First-principles data

With PBEsol ΔSCF on r2SCAN+rVV10 geometries, we obtain for an N atom (in C9H17N2Zr; bonded to 2 C and Zr; N-C 1.45 Å, N-Zr 2.10 Å) of the adsorbed product of the step O-H* + ZrCp(NMe2)3 → O-Zr(C5H5)(NMe2)2* + HNMe2 on hydroxylated monoclinic HfO2(-111), with 2.3 terminal OH, 2.3 bridging OH and 2.3 H2O per nm² (coverage 0.76 per nm²) (remark: not checked against measurements; the product may have lower forms) a N 1s chemical shift relative to N bonded to 2 C and Zr in gaseous cyclopentadienyltris(dimethylamido)zirconium, averaged over 3 such atoms of -0.83 eV.